DFT results

Be₈Al₈MoSi₇N₂₄ (P1) | HSE | calculated Eg 2.81 eV
CaGa2I6 (R-3) | HSE | calculated Eg 3.08 eV
nickel(II) metavanadate (P4₂/mnm) | r2SCAN+U+rVV10 | calculated Eg 0.84 eV
Y16Bi15CrO48 (P1) | HSE | calculated Eg 3.94 eV
Pd₈Pt₇RuF₄₈ (R3̄) | r2SCAN0 | calculated Eg 3.54 eV
K₂GeSe₄ (P2₁/c) | HSE | calculated Eg 2.71 eV
orthorhombic CaMoO₃ | HSE | calculated Eg 1.20 eV
Ge₂IrSi₂₁O₄₈ (C2) | HSE | calculated Eg 2.57 eV